Simulation summary

hybrid DFT (HSE06) gives a Ge vacancy near the SiO2/Si0.75Ge0.25(001) interface (Si0.75Ge0.25 strained to Si) (4.7 Å into the Si0.75Ge0.25 from interface 2, at a site bonded to 1 Ge + 3 Si) (remark: one site in one model; the defect moves or rebonds away from this site; not converged with the cell's size; this method missed its lab check) a transition level above valence band of Si0.75Ge0.25 (-1/-2) of 0.81 eV, a transition level below conduction band of Si0.75Ge0.25 (-1/-2) of 0.10 eV, a transition level above valence band of amorphous SiO2 (-1/-2) of 5.21 eV and a transition level below conduction band of amorphous SiO2 (-1/-2) of 2.26 eV.